DFT results

Formula; System; Functional; Remark; log10 of the rate constant (s⁻¹) for reaction from the adsorbed state at 100 °C; log10 of the rate constant (s⁻¹) for reaction from the adsorbed state at 200 °C; log10 of the rate constant (s⁻¹) for reaction from the adsorbed state at 300 °C; log10 of the rate constant (s⁻¹) for reaction from the adsorbed state at 400 °C
α-cristobalite SiO2(101) with 4.9 single silanols per nm²; "reaction Y-O-H* + ZrCl4 → Y-O-ZrCl3* + HCl (next cycle's ligand exchange; following O-H* + YCp3 → O-Y(C5H5)2* + CpH and then O-Y(C5H5)2* + H2O → O-Y(C5H5)(OH)* + CpH and then O-Y(C5H5)(OH)* + H2O → O-Y(OH)2* + CpH; the grafted Y is bonded to three O and one OH of the surface), 1.63 nm² cell"; transition-state theory on HSE06-D3(BJ)//r2SCAN+rVV10; "r2SCAN+rVV10 missed its lab check on barriers; a surface group had already gained or lost an atom, unlike in the equation; the products lie above the transition state; the starting fragment isn't quite the equation's"; -2.7; 0.5; 2.6; 4.0